DFT results

Task: estimate the LAK result for PtPd3Ni2Si3 (Amm2) (+2% uniaxial deformation along [001]).
Answer: calculated band gap 0.00 eV

Q: What does revTPSS give for HfZrSe4 (R-3m) (at 6 GPa)?
A: The calculated band gap is 0.00 eV.